Calculated properties

Formula & Symmetry & System & Method & Remark & Result \\
\hline
Mo$_3$TaTi$_2$ & P4mm & - & HSE & without LO-TO splitting & maximum zone-center phonon frequency (no LO-TO splitting) 281 1/cm \\
Sc3Sb2S & P-3m1 & - & r2SCAN+SOC & - & atomic volume 22.7 Å³/atom \\
HfO$_6$ScTa & P4$_2$nm & +4.5% strain along the [100] axis, no transverse cell relaxation & r²SCAN & - & lowest zone-center optical phonon frequency (negative if imaginary) 54.95 1/cm; average high-frequency dielectric constant 4.652; mean long-wavelength refractive index 2.157 \\
AsCa$_2$CdSb & Cmc2$_1$ & - & r²SCAN & doubtful & static dielectric constant κ 16.8 \\
In$_3$Ni$_2$ & P$\bar{3}$m1 & biaxial ε$_∥$ = +2%, (11$\bar{2}$0) plane & r²SCAN & - & N(E) within ~0.2 eV of E$_F$ 0.313 states/eV per atom; ⟨σ$_∥$⟩ (tension positive) 3.529 GPa \\
Cd$_2$Cs$_2$SSe$_2$ & C2/m & biaxial ε$_∥$ = +2%, (100) plane & HSE & - & longest S bond length in the first coordination shell 2.492 angstrom; strain perpendicular to the (100) plane -1.502 % \\
HfPSe & Immm & - & HSE & - & N(E) within ~0.2 eV of E$_F$ 0.137 states/eV per atom \\
Rb6OTe2 & P-3m1 & - & DD-RSH-CAM & - & theoretical band gap 3.48 eV \\
GeSiSn$_8$ & I$\bar{4}$ & - & GGA-PBEsol & - & formation enthalpy 0.04 eV per atom \\
half-Heusler TiPtGe & F-43m & +1.5% biaxial strain in the (110) plane & r²SCAN & - & atomic volume 17.8 Å³/atom \\
BrSbSr$_2$ & R$\bar{3}$m & - & GGA-PBEsol & without LO-TO splitting & maximum zone-center phonon frequency (no LO-TO splitting) 137 1/cm \\
Ag$_2$AlBSe$_2$Te$_2$ & C2 & - & r²SCAN & - & formation enthalpy -0.27 eV per atom \\